{"formula": "C28Cl14O6", "sg": "P21/c", "xc": "rVV10", "remark": "doubtful", "mean electron effective mass [electron masses]": 5.76}
{"formula": "Br3Mn", "sg": "R-3", "case": "↑↓↑↓ spin stacking of (0001) planes", "xc": "r2SCAN+rVV10", "density [g/cm³]": 4.449, "mean distance to the nearest neighbour [Å]": 2.542}
{"formula": "ordered Cd0.2Zn0.8Se0.8Te0.2", "sg": "R3m", "case": "ε_biax = -1% in the (0001) plane", "xc": "PET-OMat-S (machine-learned potential)", "energy relative to the unstrained cell [meV/atom]": 1.485, "mean in-plane stress, positive in tension [GPa]": -0.922}
{"formula": "Fe2MnNi", "sg": "P4/mmm", "xc": "vdW-DF-cx", "remark": "doubtful", "density of states within about 0.2 eV of the Fermi level [states/eV per atom]": 1.110, "mean Fermi velocity [10⁵ m/s]": 3.030, "spin polarisation near the Fermi level [%]": 7.84, "largest spin moment on one atom [μB]": 1.779}
{"formula": "Bi2MnS4", "sg": "C2/m", "case": "FM spin arrangement", "xc": "GGA-PBEsol", "remark": "doubtful: the gap is so narrow that the bands may be inverted", "mean electron effective mass [electron masses]": 0.34}
{"formula": "Ca3OZn", "sg": "Pm-3m", "xc": "GGA-PBEsol", "density of states within about 0.2 eV of the Fermi level [states/eV per atom]": 0.667, "shear modulus (Hill average) [GPa]": 34.52, "Young's modulus (Hill average) [GPa]": 84.53, "elastic constant C11 [GPa]": 85.38, "elastic constant C12 [GPa]": 34.00, "elastic constant C44 [GPa]": 42.07}
{"formula": "Nb6CrOsRu4", "sg": "Immm", "xc": "PET-OMat-S (machine-learned potential)", "volume [Å³ per atom]": 16}
{"formula": "AgNiSc2", "sg": "P4/mmm", "xc": "GGA-PBEsol", "volume [Å³ per atom]": 17}
{"formula": "CrMo8", "sg": "I4/mmm", "case": "ε_biax = -1% in the (001) plane", "xc": "r2SCAN+rVV10", "volume [Å³ per atom]": 15}
{"formula": "Gd2S3-type O3Y2", "case": "under biaxial strain of +1.6% in the (001) plane, other dimensions fixed", "xc": "GGA-PBEsol", "mean electron effective mass [electron masses]": 0.70}
{"formula": "Al2BIn3Sb6", "sg": "P3m1", "xc": "LDA", "calculated band gap [eV]": 0.0}
{"formula": "Co2Cu3", "sg": "R-3m", "xc": "r2SCAN+rVV10", "net magnetic moment [μB per atom]": 0.7}